Computed values

Q: What does r2SCAN give for LiNbRu2 (Fm-3m)?
A: The volume is 14.0 Å³ per atom.

Q: What does r²SCAN+U+rVV10 give for FeSb3O6 (P21/c)?
A: The volume is 14.6 Å³ per atom.

Task: estimate the r2SCAN result for Cu3MoO3 (Pmma).
Answer: volume 12.8 Å³ per atom

Q: What does r2SCAN give for Mg6As (Pmmn)?
A: The volume is 23.1 Å³ per atom.

Q: What does r2SCAN give for CuCrSnSe4 (Imma)?
A: The volume is 22.1 Å³ per atom.

Task: estimate the r²SCAN+rVV10 result for Bi2Ni2S5 (Cmc21).
Answer: volume 19.7 Å³ per atom

Task: estimate the r2SCAN result for BaAu3GaS4 (P-1).
Answer: volume 26.0 Å³ per atom

Q: What does r²SCAN+U give for Cu2OsSbO6 (R-3)?
A: The volume is 10.7 Å³ per atom.